Simulation summary

[HSE06+D3] CO14 (R-3m) (remark: doubtful: two programs disagree under rVV10): cell volume per atom = 13.6 Å3/atom
[DFT (r2SCAN)] Ga6AlN2As5 (Cm): cell volume per atom = 18.9 Å3/atom
[hybrid DFT (HSE06)] LaFe2CoC (P4/mmm) (remark: doubtful: the cell isn't fully relaxed): cell volume per atom = 14.5 Å3/atom
[DFT-PBEsol] Pt4NiAg (P4/mmm), spins alternating (110) planes: cell volume per atom = 14.5 Å3/atom
[DFT-PBEsol] GaAl5P5As (P3m1): cell volume per atom = 20.8 Å3/atom
[PET-OMAD-S (machine-learned potential)] Sr2SnH8 (C2/m), ε_biax = +1% in the (001) plane: cell volume per atom = 14.4 Å3/atom
[HSEsol] LiLuPdGe (F-43m): cell volume per atom = 16.1 Å3/atom
[DFT (r2SCAN)] Pt2In (P6_3/mmc), under 5 GPa: cell volume per atom = 16.5 Å3/atom